{"formula": "(1 1 0)-oriented Cl1 Na1 surface", "sg": "Fm-3m", "case": "15.8 Å thick slab, stepped cleavage, 5.60 × 7.92 Å surface cell, Na atom 0.17 Å below the topmost atom", "xc": "r2SCAN", "Bader charge [e]": 0.89, "closest Na-Cl contact [Å]": 2.672}
{"formula": "Ir1 Nb1", "sg": "Pmma", "case": "crystal structure from r²SCAN, cell edges b, c, a in order of increasing length", "xc": "r2SCAN + spin-orbit coupling + Boltzmann transport with a constant mean free path", "remark": "the same calculation in r2SCAN missed its lab check", "effective carrier density derived from the magnitude of the averaged Hall coefficient at 295 K [×10²² cm⁻³]": 7.82, "Hall mobility at 295 K normalized to a 1 nm mean free path [cm²/(V s)]": 0.917}
{"formula": "amorphous HfO2 with 6.7×10¹⁴ OH/cm²", "case": "reaction O-H* + Ru(EtCp)2 → O-Ru(EtCp)* + EtCpH (Ru(EtCp)2 = bis(ethylcyclopentadienyl)ruthenium), A = 1.19 nm², P = 10 Pa", "xc": "transition-state theory on optB88-vdW//r2SCAN+rVV10", "remark": "r2SCAN+rVV10 missed its lab check on sticking probabilities; one patch of a glass that a learned potential made", "log10(k_−1/s⁻¹) for the reverse step at 250 °C": 6.2, "log10 of the fraction of impinging molecules that react at 250 °C": -10.7}
{"formula": "10-cation-layer free-standing (11-20) slab of hexagonal wurtzite ZnO (P63mc)", "case": "adsorbate density 3 HF/29 Å² on each face", "xc": "r2SCAN+rVV10", "remark": "not checked against measurements; sensitive to the arrangement of H; the k-mesh can miss a band edge", "ionization energy averaged over both surfaces [eV]": 6.90, "electron affinity χ (two-surface average) [eV]": 5.29, "calculated band gap (counting any surface states) [eV]": 1.61}
{"formula": "gas-phase reaction WOBr → WBr + O", "xc": "a collision-limit estimate on CCSD(T)//PBE0-D3(BJ) with Lindemann falloff", "remark": "not checked against measurements", "log10(k_max / s⁻¹) at 300 °C in 100 Pa N2, with k_max an upper bound on the rate constant": -56.0}
{"formula": "amorphous In-Ga-Zn oxide (In:Ga:Zn = 2:1:1)", "case": "O atom (of a hydroxyl; neighbours In at 2.17 Å (which has 6 O), In at 2.25 Å (6 O), In at 2.29 Å (6 O); H at 0.967 Å; 0.97 Å from the defect) at interstitial H (charge +1; as a hydroxyl; nearest metals In at 2.7 Å, In at 2.7 Å, In at 2.8 Å, In at 3.2 Å and Ga at 3.4 Å)", "xc": "r2SCAN ΔSCF", "remark": "a learned potential made the glass; without the cell's charged background, about 0.2 eV higher per unit of positive charge", "ΔEB(O 1s) with respect to the pristine-film O average [eV]": 2.21}
{"formula": "dissociative electron ionisation of an isolated SiCl(OH)3 molecule giving neutral Si(OH)3, Cl⁺ and 2 outgoing electrons", "xc": "CCSD(T)//ωB97X-D3(BJ)", "remark": "not checked against measurements", "thermochemical threshold at 0 K [eV]": 17.99}
{"formula": "Rh_n cluster (n = 5) adsorbed on a 1T-phase SnS2 monolayer", "case": "most stable of the structures adsorbed flat", "xc": "r2SCAN+rVV10", "remark": "the flat form isn't level", "d_min(Rh-Rh) in the cluster [Å]": 2.55, "nearest-neighbor distance to a surface S atom [Å]": 2.18, "cluster charge by Bader (QTAIM) partitioning [e]": 0.83, "net Hirshfeld spin moment of the cluster [Bohr magnetons]": 0.9, "cluster–substrate binding energy excluding the relaxation of the detached cluster (positive = bound) [eV]": 10.69}
{"formula": "solid Al(thf)Br3", "case": "molecular crystal, space group P21, an ordered model of a disordered crystal", "xc": "r2SCAN-D4//rev-vdW-DF2", "remark": "the same calculation in rev-vdW-DF2 missed its lab check on differences between like compounds; melting and decomposition are ignored; this method overstates metal-organics' vapor pressures, on average over tenfold", "log10 of the vapor pressure in Pa at 25 °C": -0.7, "log10 of the vapor pressure in Pa at 75 °C": 1.6, "log10 of the vapor pressure in Pa at 125 °C": 3.3, "log10 of the vapor pressure in Pa at 175 °C": 4.6, "temperature for a sublimation pressure of 1 Torr [K]": 362}
{"formula": "a free-standing (011) film of 8 cation layers cut from polar orthorhombic (Pca21) ZrO2", "case": "polar axis c, with 1 HCl taken up on each face per 38 Å² cell", "xc": "r2SCAN+rVV10", "remark": "not checked against measurements; it may have no barrier to the lower form; only metastable", "eff. coordination no., cation layer 7 from the positive-polarization side": 6.3, "eff. coordination no., cation layer 8 from the positive-polarization side": 5.8}
{"formula": "H loss from HC3N⁺ to give NCCC⁺ in the gas phase", "case": "parent molecule: cyanoacetylene", "xc": "ωB97M-V//ωB97X-D3(BJ)", "remark": "not checked against measurements", "fragmentation energy at 0 K [eV]": 6.11}
{"formula": "a single Ru adatom at a B step (with a triangular microfacet), with Si in every third site of its edge, of Ru(0001)", "xc": "PBEsol", "remark": "functionals disagree on its spin; the added element's arrangement is assumed", "minimum Ru distance at the step's foot [Å]": 2.47, "Bader partial charge at the base of the step [e]": -0.06, "magnitude of the Hirshfeld-partitioned spin moment at the step foot [Bohr magnetons]": 0.00}